Calculated properties

- Pt2SnTiSe8, substitutional aluminum on the platinum site (Al_Pt) (site 1 of 2) in a sheet, 1 in every 6 substituted: PBEsol work function 5.54 eV
- InCo2Hf2 (P4/mbm, No. 127), (100) facet, film 3.5 angstroms in thickness: r2SCAN mean distance to the nearest neighbour 2.452 Å, distance between the film's outermost nuclei 2.362 Å, shortest distance between two atoms 2.424 Å
- A15 niobium-germanium, substitutional lithium on the germanium site (Li_Ge), 1 in every 8 substituted: AM05 (remark: doubtful: it includes the strain energy of another functional's geometry) substitution energy 3.15 eV
- potassium hexachloroniobate(IV) (K2NbCl6) (P4/mnc, No. 128), neutral chlorine-site vacancy (V_Cl) (1-fold site), pure-element reservoirs, 36-atom supercell: r2SCAN defect formation energy 3.20 eV
- BaIrP (P213), Se substituting for P, 1 in 8: PBEsol substitution energy 0.34 eV
- Ru2PuSi2 (I4/mmm, No. 139), substitutional indium on the silicon site (In_Si), 1 in every 10 substituted: LDA (remark: doubtful: it includes the strain energy of another functional's geometry) substitution energy 2.55 eV
- bromide of Millon's base (Hg2NBr), substitutional sulfur on the bromine site (S_Br) (11-fold site), 1 in every 8 substituted: r2SCAN (remark: doubtful) theoretical widest gap near the Fermi level 0.353 eV
- Ag4Zr (I4/m, No. 87), (110) facet, film 9.2 angstroms in thickness: r2SCAN work function 4.38 eV
- Cd4O2SeS (I-4, No. 82): r2SCAN energy of formation -0.94 eV per atom
- RuPt2 (I4/mmm), (001) surface, 11.7 Å film: WC (remark: doubtful: it includes the strain energy of another functional's geometry) surface energy 1.92 J/m²
- Mg3Ag3Zn2 (Immm): PBEsol (remark: without LO-TO splitting) top optical phonon 272 cm⁻¹
- Zn2Cu2Au2Pd (C2/m, No. 12), substitutional mercury on the zinc site (Hg_Zn), 1 in every 8 substituted: PBEsol density of states within about 0.4 eV of the Fermi level 0.309 states/eV per atom
- Co3Pd, (0001) film, about 8 Å thick, with W for the outermost Pd: LDA net moment 0.85 μB per atom
- zinc selenite (ZnSeO3) (Pnma, No. 62), substitutional calcium on the zinc site (Ca_Zn), 1 in every 8 substituted: BLYP theoretical widest gap near the Fermi level 3.747 eV, theoretical gap between filled and empty levels 3.747 eV
- SbP3S6 (Pmc2_1, No. 26): HSEsol (remark: doubtful: it includes the strain energy of another functional's geometry) energy of mixing from Sb2S3 and P2S3 in the Pnma structure 25.88 meV/atom
- Cd3Zn4Se7 (R3), neutral Cd vacancy, 42-atom cell: r2SCAN theoretical widest gap near the Fermi level 1.505 eV, theoretical gap between filled and empty levels 0.000 eV